Simulation summary

ωB97X-D3(BJ) predicts that the gas-phase ligand exchange WH2Cp2 + Al(CH3)3 → WH2(CH3)Cp + Al(CH3)2Cp has a change in entropy from reactants to products at 298 K and 1 bar of 37.0 J/(mol K).
ωB97X-D3(BJ) gives the gas-phase oxidative addition IrCl(CO)3 + CH4 → IrH(CH3)Cl(CO)3 a change in entropy from reactants to products at 298 K and 1 bar of -137.9 J/(mol K) and a zero-point energy correction to the reaction enthalpy of 4.0 kJ mol⁻¹.
ωB97X-D3(BJ) predicts that the gas-phase oxidative addition Rh(hfac)(CO) + CH4 → RhH(hfac)(CH3)(CO) (hfac: hexafluoroacetylacetonate) (remark: a species has a lower, rearranged form) has a change in entropy from reactants to products at 298 K and 1 bar of -134.5 J/(mol K) and a zero-point energy correction to the reaction enthalpy of 2.0 kJ mol⁻¹.
ωB97X-D3(BJ) predicts that the gas-phase ligand-exchange reaction GaF₃ + GeH₄ → GaHF₂ + GeH₃F has a change in entropy from reactants to products at 298 K and 1 bar of 20.0 J/(mol K) and a zero-point energy correction to the reaction enthalpy of 0.8 kJ mol⁻¹.
ωB97X-D3(BJ) gives the gas-phase formation of Ta(CH₃O)₃I₂ and HI from Ta(CH₃O)₂I₃ and CH₃OH by protonolysis a change in entropy from reactants to products at 298 K and 1 bar of -10.2 J/(mol K) and a zero-point energy correction to the reaction enthalpy of -11.7 kJ mol⁻¹.
ωB97X-D3(BJ) gives the gas-phase reaction HfCp2Cl2 + SiH(OSiH3)3 → HfHCp2Cl + SiCl(OSiH3)3 (second reactant: a molecular model of a hydride; surface modeled: silica) a change in entropy from reactants to products at 298 K and 1 bar of 20.2 J/(mol K).
PBE0-D3(BJ) gives the gas-phase reaction Cr(CO)5(NMe3) → Cr(CO)5 + NMe3 (remark: this method missed its lab check) a ΔS(298 K, 1 bar) for the reaction of 162 J/(mol K).
ωB97X-D3(BJ) predicts that the gas-phase ligand-exchange reaction GeH₃CH₃ + Al(CH₃)₃ → GeH₂(CH₃)₂ + AlH(CH₃)₂ has a change in entropy from reactants to products at 298 K and 1 bar of 6.7 J/(mol K) and a zero-point energy correction to the reaction enthalpy of 1.1 kJ mol⁻¹.
ωB97X-D3(BJ) predicts that the gas-phase ligand exchange Al(CH3)2Cl + Si(CH3)3(N(CH3)2) → Al(N(CH3)2)(CH3)2 + SiCl(CH3)3 has a change in entropy from reactants to products at 298 K and 1 bar of -18.4 J/(mol K) and a zero-point energy correction to the reaction enthalpy of 0.8 kJ mol⁻¹.
ωB97X-D3(BJ) predicts that the gas-phase formation of Si(OH)₄ and HF from SiF(OH)₃ and H₂O by protonolysis has a change in entropy from reactants to products at 298 K and 1 bar of -22.0 J/(mol K) and a zero-point energy correction to the reaction enthalpy of -0.9 kJ mol⁻¹.
ωB97X-D3(BJ) gives the gas-phase formation of WO₂(CH₃S)Cl and HCl from WO₂Cl₂ and CH₃SH by protonolysis a change in entropy from reactants to products at 298 K and 1 bar of -9.5 J/(mol K) and a zero-point energy correction to the reaction enthalpy of -4.1 kJ mol⁻¹.
ωB97X-D3(BJ) gives the gas-phase protolysis Hf(NH2)3I + NH3 → Hf(NH2)4 + HI a change in entropy from reactants to products at 298 K and 1 bar of 7.3 J/(mol K) and a zero-point energy correction to the reaction enthalpy of -15.3 kJ mol⁻¹.
ωB97X-D3(BJ) predicts that the gas-phase ligand exchange Co(acac)2 + AlH(CH3)2 → CoH(acac) + Al(acac)(CH3)2 (acac: acetylacetonate) has a change in entropy from reactants to products at 298 K and 1 bar of 8.3 J/(mol K) and a zero-point energy correction to the reaction enthalpy of 1.7 kJ mol⁻¹.
ωB97X-D3(BJ) gives the gas-phase oxidative addition RhCl(PF3) + SiHCl3 → RhH(SiCl3)Cl(PF3) a change in entropy from reactants to products at 298 K and 1 bar of -178.2 J/(mol K) and a zero-point energy correction to the reaction enthalpy of 3.4 kJ mol⁻¹.
ωB97X-D3(BJ) predicts that the gas-phase oxidative addition RhCp + HBr → RhHCpBr has a change in entropy from reactants to products at 298 K and 1 bar of -138.0 J/(mol K) and a zero-point energy correction to the reaction enthalpy of 11.2 kJ mol⁻¹.
ωB97X-D3(BJ) predicts that the gas-phase protolysis WCl3I3 + HI → WCl2I4 + HCl has a change in entropy from reactants to products at 298 K and 1 bar of 0.7 J/(mol K) and a zero-point energy correction to the reaction enthalpy of 2.1 kJ mol⁻¹.